Calculated properties

crystal; case; method; remark; overall energy barrier (largest increase from any state to a subsequent one, including desorption) [eV]
Ge(100)-(2×1), with one H on each dimer atom; etch step (*Ge)2(*GeH)GeH + Br(g) → (*Ge)2(*GeH)Ge• + HBr(g) (Br• taking H), 1.28 nm² cell; HSE06-D3(BJ)//r²SCAN+rVV10 with a CCSD(T) cluster correction; "this method missed its lab check on barriers; no saddle was found; semilocal DFT tends to lower or remove radicals' barriers; the barrier from the intact adsorbed state is unknown; the path is probably at a poor site"; 0.22